Simulation summary

1. Hf₃MoN₄ (P6̄m2, no. 187): r2SCAN electronic density of states near the Fermi level (within about 0.2 eV) 0.483 states/eV per atom, G_Hill 129.8 GPa, polycrystalline Young's modulus (Hill) 338.7 GPa, elastic modulus C11 514.6 GPa, elastic modulus C12 172.8 GPa, elastic modulus C13 168.8 GPa